Computed values

## Cs2SnGeI6 [P4/m]
SevenNet-l3i5 (machine-learned potential) results
remark: without LO-TO splitting
highest phonon wavenumber at q = 0 (without LO–TO splitting): 126 cm^-1